We ran r²SCAN+rVV10 on KIn3Al4Se8 in P1 and found that its net spin moment is 0.00 μB per atom. We ran hybrid DFT (HSE06) on Mg2Al4ZrSiN8 in P1 and found that its calculated E_gap is 4.50 eV. We ran DFT (r2SCAN) on WAsO₄ in #12 and found that its theoretical density is 6.10 g/cm^3, its decomposition energy (negative if stable) is 63 meV per atom and its E_coh per atom is 5.53 eV/atom. When KCuS in #63 (light: 450, lifetime: 1, gap: HSE06, bands: semilocal) is calculated with HSE06, without spin-orbit coupling, the calculated energy gap of the cell's light-absorbing material is 2.61 eV. We ran DFT (r2SCAN) on the (101̄1) Ti₆Mo₂Ge surface in #148 and found that its surface energy γ is 1.91 J/m^2. When CuAu₅Se₃ in #1 is calculated with r²SCAN+rVV10, the theoretical density is 11.44 g/cm^3, the decomposition energy (negative if stable) is 24 meV per atom, the E_coh per atom is 3.54 eV/atom and the N(EF) is 0.29 per eV per atom. When Mo3ReO12 in P1 is calculated with r²SCAN+U, Reuss's bound at 300 K, the r2SCAN+U Reuss bulk modulus BR at room temperature is 31.4 GPa. We ran DFT (r2SCAN) on La₂NiO₅ in #14 and found that its theoretical density is 6.99 g/cm^3, its decomposition energy (negative if stable) is 36 meV per atom and its E_coh per atom is 6.04 eV/atom. When CaFe₁₅As₃₂ in #12 is calculated with DFT (r2SCAN) (remark: the magnetic order is undecided), the net spin moment is 0.16 μB per atom. When AgCuFe₂Se₄ in #82 is calculated with hybrid DFT (HSE06), the average volume per atom is 23.1 Å³/atom. We ran DFT (r2SCAN) on AcFeNiGe₂ in #119 and found that its calculated E_gap is 0.00 eV. When MgCo₂O₃ in #164 is calculated with r²SCAN+U, the calculated minimum direct energy gap is 3.28 eV. We ran r²SCAN+rVV10 on SnWSe₅ in #143 and found that its net spin moment is 0.00 μB per atom. We ran DFT (r2SCAN) on Cu₂PdGeO₅ in #10 and found that its ΔEf is -1.05 eV/atom. When MnPoO₃ in #62 is calculated with r²SCAN+U with spin-orbit coupling, the canting angle of the magnetic moments is 1.68 degrees and the weak ferromagnetic component of the moment per magnetic ion is 0.140 μ_B. When W3C2 in P63/mcm is calculated with DFT (r2SCAN), the theoretical density is 16.37 g/cm^3, the decomposition energy (negative if stable) is 178 meV per atom, the E_coh per atom is 7.79 eV/atom and the N(EF) is 0.34 per eV per atom.